PBEsol run on CNZr2 (space group P-3m1) finished: DOS within ~0.2 eV of EF = 0.337 states/eV per atom, average Fermi velocity = 4.876 10⁵ m/s, directionally averaged bare plasma frequency = 4.394 eV, basal-plane Drude plasma energy ħω_p = 3.657 eV, free-carrier plasma energy in the c direction = 5.584 eV, orientation-averaged ρλ product = 13.89 10⁻¹⁶ Ω m²
r2SCAN run on PdCuSn2 (space group P-3m1) finished: Debye temperature derived from elastic moduli = 249.3 K
r2SCAN run on Ag (space group Fm-3m) finished: λep = 0.140, electron mean free path at 300 K = 49.50 nm; vs lab value: electron–phonon coupling constant = 0.11 (tunnelling)
PBEsol run on tantalum molybdenum carbide TaMoC2 (space group P-3m1), on the lattice of TaNbC2 (remark: without LO-TO splitting) finished: top zone-centre optical mode = 627 cm^-1
PBEsol run on γ-Cu3Sn (space group Fm-3m) finished: DOS within ~0.2 eV of EF = 0.211 states/eV per atom, average Fermi velocity = 12.42 10⁵ m/s, directionally averaged bare plasma frequency = 7.752 eV, orientation-averaged ρλ product = 9.989 10⁻¹⁶ Ω m²
PBEsol run on Pd2AuSbSn (space group P3m1) finished: lowest zone-center optical phonon frequency (negative if imaginary) = 50.19 cm^-1
mBJ run on Al2AsInP2 (space group I-4m2) finished: computed smallest valence-to-conduction band gap at the same k-point = 2.512 eV
PBEsol run on rutile-type IrO2 finished: lattice parameter a = 4.472 Å, length of lattice vector c = 3.154 Å, density = 11.81 g/cc, ⟨dNN⟩ = 1.953 Å, d_min(O–first shell) = 1.953 Å, d_max from O to its first coordination shell = 1.987 Å; vs lab value: a = 4.49, c = 3.14 Å (rutile), density = 11.66 g/cm³ (tetragonal)
PET-OMAD-S (machine-learned potential) run on full-Heusler LuPd2Sn finished: Voigt–Reuss–Hill shear modulus = 31.18 GPa, E_VRH = 86.11 GPa, elastic constant C11 = 142.8 GPa, elastic constant C12 = 109.2 GPa, elastic constant C44 = 47.12 GPa, Poisson's ratio from the Hill-averaged bulk and shear moduli = 0.381
r2SCAN run on titanium niobium tantalum nitride Ti2NbTaN4 (space group Cmmm) finished: DOS within ~0.2 eV of EF = 0.417 states/eV per atom
r2SCAN run on titanium aluminum boride Ti3AlB (space group Pm-3m) finished: computed energy gap = 0.00 eV
PBE0@PBE run on cubic AsB, -1.2% biaxial strain in the (001) plane finished: computed energy gap = 2.28 eV; vs lab value: unstrained AsB (zincblende, F-43m): band gap = 1.82 eV
PET-OMAD-S (machine-learned potential) run on potassium lithium selenide KLiSe (space group P4/nmm) finished: bulk elastic modulus = 25 GPa
PBEsol run on MoTiC2 (space group R-3m) finished: volume = 10.0 Å^3/atom
PET-OMAD-S (machine-learned potential) run on NaCl-type OSr, at 9 GPa finished: bulk elastic modulus = 131 GPa; vs lab value: OSr (Fm-3m) at ambient pressure: bulk modulus = 91.2 GPa (adiabatic)
PBEsol run on BaBr2N2Sr3 (space group Pm) finished: E_f = -1.41 eV per atom
PBEsol run on rock-salt CaTe, -1% biaxial strain in the (111) plane finished: lattice parameter a = 6.268 Å, density = 4.524 g/cc, ⟨dNN⟩ = 3.134 Å, d_min(Te–first shell) = 3.134 Å, d_max from Te to its first coordination shell = 3.134 Å, ε⊥ (normal to the (111) plane) = 0.858 %; vs lab value: unstrained CaTe (B1, Fm-3m): density = 4.33 g/cm³; unstrained CaTe (cubic, Fm-3m): a = 6.358 Å
PET-OMAD-S (machine-learned potential) run on CaCrS4 (space group I41/amd) finished: lowest zone-center optical phonon frequency (negative if imaginary) = -44.97 cm^-1
PBE run on zinc-blende BP (space group F-43m), -1.2% uniaxial strain along [111] finished: strain energy Es = 2.226 meV per atom, stress along the uniaxial loading direction (positive for tension) = -4.940 GPa
PBEsol run on hexagonal-diamond Ge (space group P63/mmc) finished: elastic constant C44 = 38.25 GPa, Poisson's ratio from the Hill-averaged bulk and shear moduli = 0.217, hardness (Vickers, empirical estimate) = 6.963 GPa, polycrystalline longitudinal elastic wave velocity vl = 4.909 km/s, transverse wave speed cT in a polycrystalline solid = 2.952 km/s, Debye temperature derived from elastic moduli = 342.8 K; vs lab value: Ge (Fd-3m): Poisson's ratio = 0.28, longitudinal speed of sound = 5.32 km/s, transverse speed of sound = 3.18 km/s (298 K, quasi-isotropic), Debye temperature = 362 K (value at 0 K); Ge (diamond, Fd-3m): Knoop hardness = 800 kgf/mm² (298 K)
PBEsol run on zinc-blende ZnS (space group F-43m), +2% uniaxial strain along [110], other dimensions held finished: ⟨dNN⟩ = 2.328 Å, d_min(S–first shell) = 2.328 Å, d_max from S to its first coordination shell = 2.337 Å
PBEsol run on Au-Cu-In compound AuCuIn (space group F-43m), on the lattice of AuAgIn finished: ⟨dNN⟩ = 2.758 Å, average nearest-neighbor distance at the 4-coordinate Cu site = 2.758 Å
PBEsol run on platinum sulfide PtS (space group P42/mmc) finished: elastic constant C33 = 327.6 GPa, elastic constant C44 = 28.37 GPa, Poisson's ratio from the Hill-averaged bulk and shear moduli = 0.395, polycrystalline longitudinal elastic wave velocity vl = 4.347 km/s, transverse wave speed cT in a polycrystalline solid = 1.813 km/s, Debye temperature derived from elastic moduli = 231.8 K
PBE+D3 run on chalcopyrite AgGaTe2 finished: reciprocal of the direction-averaged inverse hole effective mass = 0.093 m_e